Task: estimate the transition-state theory on rev-vdW-DF2//r2SCAN+rVV10 result for the etch step (*N)2(*NH)SiF + H2O(g) → (*N)2SiF(OH)···*NH2 (H2O adding across the Si-N back bond (to *NH); biaxially strained by +2%) on β-Si3N4(0001) with 6.0 NH2 and 6.0 NH per nm² (1.56 nm² cell) (remark: r2SCAN+rVV10 missed its lab check on barriers).
Answer: common logarithm of the rate in s⁻¹ per empty site for crossing the barrier from the gas at 1 Torr and 25 °C -16.6, common logarithm of the rate in s⁻¹ per empty site for crossing the barrier from the gas at 1 Torr and 250 °C -8.9, common logarithm of the rate in s⁻¹ per empty site for crossing the barrier from the gas at 1 Torr and 600 °C -4.6, log10 of the rate constant in s⁻¹ for reaction from the adsorbed state at 25 °C -13.1, log10 of the rate constant in s⁻¹ for reaction from the adsorbed state at 250 °C -2.9 and log10 of the rate constant in s⁻¹ for reaction from the adsorbed state at 600 °C 2.5

Task: estimate the rev-vdW-DF2 result for the reaction NH3* + F* → NH2* + HF* on Mo(110) precovered with 7.1 F per nm² (supercell area of 1.12 nm²) (remark: this method missed its lab check on clean surfaces' barriers; the layer rearranges into a higher form than its reference, and a lower one may exist).
Answer: activation energy relative to the separately adsorbed reactants 0.95 eV and change in transition-state energy from the clean surface, with both energies relative to the gas 0.31 eV

Task: estimate the HSE06 on r2SCAN geometries result for an O atom (bonded to 2 In, 1 Ga and 1 Zn; 2.96 Å from the defect) at interstitial H (charge -1; as H on metal; nearest metals Zn at 1.7 Å, In at 1.8 Å, Zn at 2.9 Å, Ga at 3.2 Å and In at 3.4 Å) in amorphous InGaZnO4 (cooled at 270 K/ps) (remark: such values missed their lab check; a learned potential made the glass; usually not the lowest form at this charge; includes a lasting rearrangement of the glass).
Answer: NQCC C_Q for ¹⁷O 1.45 MHz

Task: estimate the PBE0-D3(BJ) result for gaseous BCl3(OH2).
Answer: dipole moment 4.60 D, HOMO level -8.36 eV, computed HOMO–LUMO gap 7.25 eV, vibrational zero-point energy 88.1 kJ/mol, molar entropy under standard conditions of pressure, 298 K 347 J/(mol K) and harmonic vibrational frequency of the most intense IR band 891 cm^-1

Task: estimate the PBE0-D3(BJ)//ωB97X-D3(BJ) result for the gas-phase reaction MoF6 + cyclo[NHSiH2NHSiH2] → Mo(cyclo[NSiH2NHSiH2])F5 + HF (second reactant: a molecular model of a silazane ring of two Si; surface modeled: silicon nitride) (remark: not checked against measurements; a structure keeps a stray imaginary mode).
Answer: 298 K activation enthalpy for the singlet channel measured from the separated-reactant asymptote 55.0 kJ/mol

Task: estimate the rev-vdW-DF2 result for a 0°-aligned HfSe2-on-GaSe heterobilayer in the AbbA CaB registry (site letters run upward, cations lowercase and anions uppercase, layers constrained to equal in-plane lattice constants) (remark: not checked against measurements).
Answer: vacuum-aligned VBM (upper-side vacuum) -5.731 eV and conduction band edge with respect to the vacuum level above the slab -5.166 eV

Task: estimate the r2SCAN+rVV10 result for SOCl2 on the 2×1 reconstructed Si(100) surface terminated by one H per dimer atom (molecular adsorption, coverage 0.85 nm⁻²) (remark: not checked against measurements; at best metastable, as a reacted form is lower in r2SCAN+rVV10).
Answer: Ead (negative values indicate attraction to the surface) -0.34 eV

Task: estimate the transition-state theory on optB88-vdW//r2SCAN+rVV10 result for tetrakis(dimethylamido)hafnium adsorbed on a full inhibitor layer of 1,2,4-triazole (bound by triazole + OH* → C2H2N3* + H2O; 3.4 per nm²), less one molecule per cell, on OH-terminated amorphous SiO2 (4.1 OH nm⁻²) (surface cell area 1.45 nm², p = 10 Pa) (remark: not checked against measurements; one patch of a glass that a learned potential made; the slab has a lower form; with estimated vibrations).
Answer: log10 of the fractional coverage of physisorbed or chemisorbed intact molecules in equilibrium with the gas at 250 °C, not counting reactions -6.5

Task: estimate the a mean-field microkinetic model on optB88-vdW//rev-vdW-DF2 (worse than guessing on published processes) result for three-step thermal ALD of RhAl with RhCl3, AlI3 and H2 pulses, in that order, on RhAl(110) with mixed Al–Rh termination (doses: 10 Pa for 2 s then 100 Pa for 10 s then 100 Pa for 10 s, with 5 s purges) (remark: this model missed its lab check; growth from the precursor alone may be false; saturation is unsure, as dense layers rebuild the surface; self-limited growth, off the film's composition; not yet steady).
Answer: net Al GPC at 100 °C 0.00 atoms/nm² and net Rh GPC at 100 °C 1.1 atoms/nm²

Q: What does harmonic transition-state theory on RPBE//rev-vdW-DF2 give for the reaction SiHCl* → SiH* + Cl* on Si-terminated PtSi(011) (axes b < a < c)?
A: The log10(k1/s⁻¹), forward step, T = 200 °C is 7.5, the log10(k1/s⁻¹), forward step, T = 300 °C is 8.4, the log10(k1/s⁻¹), forward step, T = 400 °C is 9.0 and the lg(k_rev/s⁻¹) at 300 °C, site-normalised, unit coverages is 5.2.

Task: estimate the DFT (r2SCAN) result for one H atom captured by the Al monovacancy in RuAl (ruthenium aluminide) (#221) (remark: not checked against measurements; the lone vacancy reconstructs, with one Ru atom moved from its own site to a site of Al).
Answer: log10 of the vacancy concentration per host atom required to trap 50% of the H at 100 °C -8.2, log10 of the vacancy concentration per host atom required to trap 50% of the H at 400 °C -4.6 and log10 of the vacancy concentration per host atom required to trap 50% of the H at 800 °C -2.9

Task: estimate the ωB97M-V//ωB97X-D3(BJ) result for the gas-phase dissociation CF2ClCF2Cl⁻ (much stretched) → CF2Cl⁻ + CF2Cl (parent molecule: 1,2-dichlorotetrafluoroethane) (remark: not checked against measurements).
Answer: fragmentation energy at 0 K 2.48 eV

Task: estimate the transition-state theory on r2SCAN+rVV10 result for Ti_1 on Ru(0001) (remark: this method missed its lab check on barriers; the program warned about an electronic state).
Answer: adatom hop rate per path along the easy diffusion direction at 25 °C 730000 s⁻¹, adatom hop rate per path along the easy diffusion direction at 100 °C 1.6e+07 s⁻¹, adatom hop rate per path along the easy diffusion direction at 250 °C 5.5e+08 s⁻¹ and adatom hop rate per path along the easy diffusion direction at 400 °C 3.9e+09 s⁻¹

Task: estimate the DFT (r2SCAN) result for Ta at the Σ5 (310)[001] symmetric tilt grain boundary of Cu (fcc) (taking the place of copper atoms, 1.24 solute atoms per square nanometre).
Answer: smallest distance between an tantalum atom and any copper atom 2.66 Å, Ta solute Bader net charge 1.29 e and dilation normal to the GB plane relative to the clean GB 0.05 Å

Task: estimate the transition-state theory on r2SCAN+rVV10 result for one NH3 molecule in hydrogenated amorphous silicon carbonitride (SiCN:H) with 39% H (modelled as Si36N22C28H54) (remark: not checked against measurements; the glass is a bond-switching model; may hold only below about 10^4 Pa; uncertain by an order of magnitude or more; a real film may be far more permeable; in some cells a lower path may be missing).
Answer: common logarithm of the infinite-dilution permeability in mol m⁻¹ s⁻¹ Pa⁻¹ at T = 25 °C (median of 5 supercells) -20.1

Task: estimate the r2SCAN+rVV10//rev-vdW-DF2 result for chlorine transfer to the surface (TiCl4* → TiCl3* + Cl*) on Si-terminated C54-TiSi2(111) with an initial Ti adatom density of 17.6 nm⁻² (supercell area of 1.36 nm²) (remark: the same calculation in rev-vdW-DF2 missed its lab check on clean surfaces' barriers; it may split as it lands; the program warned about an electronic state).
Answer: activation energy from the adsorbed reactant 0.27 eV